Calculated properties

| crystal | functional | E_rel (start = 0) [eV] |
|---|---|---|
| Si: the Si(001) surface with 3 O and 3 H added, structure 5f0f78 | r²SCAN | -0.48 |